DFT results

- Al7P2As3Sb2 (space group R3m): PET-MAD-S 1.6+D3(BJ) (machine-learned potential) formation energy -0.47 eV/atom
- Ti3CrB4 (space group R-3m): PET-OMat-S (machine-learned potential) formation energy -0.31 eV/atom
- Nb4CrOsB4 (space group P4/m): LDA formation energy -0.65 eV/atom
- SrCuF4 (space group I41/a): SOGGA (remark: doubtful: it includes the strain energy of another functional's geometry) formation energy -2.62 eV/atom